Calculated properties

Crystal, Symmetry, Method, Result
BaFe2Ga3, Cmcm, DFT (r2SCAN), "per-atom electron population of the occupied Ba(5p) states 5.9; barium 5p band centre (filled states only, Fermi level at zero) -13.90 eV; per-atom electron population of the occupied Fe(3d) states 6.7; iron 3d band centre (filled states only, Fermi level at zero) -2.78 eV; per-atom electron population of the occupied Ga(4s) states 1.2; gallium 4s band centre (filled states only, Fermi level at zero) -6.78 eV"
IK₂NaO, #123, r2SCAN+rVV10, per-atom electron population of the occupied K(3p) states 6.0; centre of gravity of the occupied K 3p states with respect to the top of the valence band -13.64 eV; per-atom electron population of the occupied O(2p) states 5.4; centre of gravity of the occupied O 2p states with respect to the top of the valence band -0.47 eV; per-atom electron population of the occupied I(5p) states 5.6; centre of gravity of the occupied I 5p states with respect to the top of the valence band -3.43 eV
HgTcO4Cl, C2/m, r2SCAN+rVV10, per-atom electron population of the occupied Hg(5d) states 9.8; centre of gravity of the occupied Hg 5d states with respect to the top of the valence band -4.79 eV; per-atom electron population of the occupied Tc(4d) states 4.2; centre of gravity of the occupied Tc 4d states with respect to the top of the valence band -4.66 eV; per-atom electron population of the occupied O(2p) states 4.7; centre of gravity of the occupied O 2p states with respect to the top of the valence band -2.42 eV
Ca₂Pd₅Sb₂, #123, DFT (r2SCAN), "per-atom electron population of the occupied Pd(4d) states 9.5; palladium 4d band centre (filled states only, Fermi level at zero) -2.83 eV; per-atom electron population of the occupied Sb(5s) states 1.6; antimony 5s band centre (filled states only, Fermi level at zero) -10.15 eV; per-atom electron population of the occupied Sb(5p) states 3.7; antimony 5p band centre (filled states only, Fermi level at zero) -3.68 eV"
C₁₆H₁₂N₂O, #4, r2SCAN+rVV10, per-atom electron population of the occupied C(2p) states 2.8; centre of gravity of the occupied C 2p states with respect to the top of the valence band -5.24 eV; per-atom electron population of the occupied H(1s) states 0.7; centre of gravity of the occupied H 1s states with respect to the top of the valence band -5.86 eV; per-atom electron population of the occupied O(2p) states 4.6; centre of gravity of the occupied O 2p states with respect to the top of the valence band -3.48 eV
PdCuAs6, C2/m, DFT (r2SCAN), "per-atom electron population of the occupied Pd(4d) states 9.1; palladium 4d band centre (filled states only, Fermi level at zero) -4.04 eV; per-atom electron population of the occupied Cu(3d) states 9.6; copper 3d band centre (filled states only, Fermi level at zero) -3.48 eV; per-atom electron population of the occupied As(4s) states 1.7; arsenic 4s band centre (filled states only, Fermi level at zero) -11.08 eV"
CPdRuSc₂, #123, DFT (r2SCAN), "per-atom electron population of the occupied Sc(3d) states 1.7; scandium 3d band centre (filled states only, Fermi level at zero) -2.36 eV; per-atom electron population of the occupied Ru(4d) states 7.0; ruthenium 4d band centre (filled states only, Fermi level at zero) -2.64 eV; per-atom electron population of the occupied Pd(4d) states 9.3; palladium 4d band centre (filled states only, Fermi level at zero) -3.05 eV"
VZn, #67, DFT (r2SCAN), "per-atom electron population of the occupied V(3d) states 4.1; vanadium 3d band centre (filled states only, Fermi level at zero) -1.58 eV; per-atom electron population of the occupied Zn(3d) states 10; zinc 3d band centre (filled states only, Fermi level at zero) -7.81 eV"
FeLa₂Mg₄Rh, #38, DFT (r2SCAN), "per-atom electron population of the occupied La(5d) states 2.8; lanthanum 5d band centre (filled states only, Fermi level at zero) -1.76 eV; per-atom electron population of the occupied La(4f) states 0.2; lanthanum 4f band centre (filled states only, Fermi level at zero) -1.38 eV; per-atom electron population of the occupied Fe(3d) states 6.8; iron 3d band centre (filled states only, Fermi level at zero) -2.41 eV"
IIrTe, #11, r2SCAN+rVV10, per-atom electron population of the occupied I(5p) states 5.1; centre of gravity of the occupied I 5p states with respect to the top of the valence band -3.88 eV
N₂Sn₂Ti₃V, #156, DFT (r2SCAN), "per-atom electron population of the occupied Ti(3d) states 2.8; titanium 3d band centre (filled states only, Fermi level at zero) -2.69 eV; per-atom electron population of the occupied V(3d) states 3.8; vanadium 3d band centre (filled states only, Fermi level at zero) -2.33 eV; per-atom electron population of the occupied Sn(5s) states 1.4; tin 5s band centre (filled states only, Fermi level at zero) -7.95 eV"
CaNiRhAs2, P4/nmm, DFT (r2SCAN), "per-atom electron population of the occupied As(4p) states 3.8; arsenic 4p band centre (filled states only, Fermi level at zero) -4.31 eV"
Ge₂NSSr₆, #14, r2SCAN+rVV10, "per-atom electron population of the occupied S(3p) states 5.4; sulfur 3p band centre (filled states only, Fermi level at zero) -3.22 eV"
NbO2F, P-1, DFT (r2SCAN), per-atom electron population of the occupied Nb(4d) states 2.4; centre of gravity of the occupied Nb 4d states with respect to the top of the valence band -4.20 eV; per-atom electron population of the occupied O(2p) states 4.8; centre of gravity of the occupied O 2p states with respect to the top of the valence band -2.57 eV; per-atom electron population of the occupied F(2p) states 5.5; centre of gravity of the occupied F 2p states with respect to the top of the valence band -4.90 eV
Br₂I₂K₂Zn, #40, r2SCAN+rVV10, per-atom electron population of the occupied Br(4p) states 5.7; centre of gravity of the occupied Br 4p states with respect to the top of the valence band -1.46 eV
Rb2HgTeS, P21/m, r2SCAN+rVV10, per-atom electron population of the occupied Te(5p) states 5.0; centre of gravity of the occupied Te 5p states with respect to the top of the valence band -1.56 eV; per-atom electron population of the occupied S(3p) states 5.2; centre of gravity of the occupied S 3p states with respect to the top of the valence band -1.17 eV
Ge₂Ni₄Zr, #136, DFT (r2SCAN), "per-atom electron population of the occupied Ge(4p) states 3.2; germanium 4p band centre (filled states only, Fermi level at zero) -4.11 eV"
CeCrO₆Sb, #163, r2SCAN+U, per-atom electron population of the occupied Sb(5s) states 0.7; centre of gravity of the occupied Sb 5s states with respect to the top of the valence band -8.30 eV; per-atom electron population of the occupied Sb(5p) states 1.0; centre of gravity of the occupied Sb 5p states with respect to the top of the valence band -5.24 eV; per-atom electron population of the occupied O(2p) states 4.9; centre of gravity of the occupied O 2p states with respect to the top of the valence band -3.04 eV
Ag₂CuY₃, #123, DFT (r2SCAN), "per-atom electron population of the occupied Y(4d) states 2.2; yttrium 4d band centre (filled states only, Fermi level at zero) -1.87 eV; per-atom electron population of the occupied Cu(3d) states 9.7; copper 3d band centre (filled states only, Fermi level at zero) -3.05 eV; per-atom electron population of the occupied Ag(4d) states 9.7; silver 4d band centre (filled states only, Fermi level at zero) -5.28 eV"
BiCoS, #198, DFT (r2SCAN), per-atom electron population of the occupied Bi(6s) states 1.8; centre of gravity of the occupied Bi 6s states with respect to the top of the valence band -10.82 eV; per-atom electron population of the occupied Bi(6p) states 2.9; centre of gravity of the occupied Bi 6p states with respect to the top of the valence band -3.29 eV; per-atom electron population of the occupied Co(3d) states 7.9; centre of gravity of the occupied Co 3d states with respect to the top of the valence band -1.41 eV
Cl₆CrPb₂, #14, r2SCAN+U+rVV10, per-atom electron population of the occupied Pb(6s) states 2.0; centre of gravity of the occupied Pb 6s states with respect to the top of the valence band -7.35 eV; per-atom electron population of the occupied Pb(6p) states 1.2; per-atom electron population of the occupied Cr(3d) states 4.6; centre of gravity of the occupied Cr 3d states with respect to the top of the valence band -1.67 eV; per-atom electron population of the occupied Cl(3p) states 5.5
Ta3Fe8Ga, P3m1, DFT (r2SCAN), "per-atom electron population of the occupied Ga(4p) states 2.7; gallium 4p band centre (filled states only, Fermi level at zero) -3.80 eV"
Br₄I₂K₂Pt, #139, r2SCAN+rVV10, per-atom electron population of the occupied Br(4p) states 5.4; centre of gravity of the occupied Br 4p states with respect to the top of the valence band -2.03 eV
C₁₁H₁₄N₃O₅P, #2, r2SCAN+rVV10, per-atom electron population of the occupied C(2p) states 2.8; centre of gravity of the occupied C 2p states with respect to the top of the valence band -4.61 eV; per-atom electron population of the occupied H(1s) states 0.6; centre of gravity of the occupied H 1s states with respect to the top of the valence band -5.17 eV; per-atom electron population of the occupied P(3p) states 1.3; centre of gravity of the occupied P 3p states with respect to the top of the valence band -6.03 eV